{"compound": "In3S4Se2Y3", "space_group": "P1", "method": "evGW0@r²SCAN", "theoretical minimum direct band gap [eV]": 1.586}
{"compound": "O8SiSrTaV", "space_group": "P3", "method": "HSE06", "theoretical minimum direct band gap [eV]": 4.652}
{"compound": "AlAsInP", "space_group": "Pmn21", "system": "on the lattice of InGaPAs", "method": "HSE06@PBE", "theoretical minimum direct band gap [eV]": 1.968}
{"compound": "CaNaSnTl", "space_group": "F-43m", "method": "HISS", "theoretical minimum direct band gap [eV]": 0.544}